[r²SCAN] trigonal CuIr2Rh2 (0001) (P-3m1), slab: large: adsorption energy of H2O by r2SCAN = -0.48 eV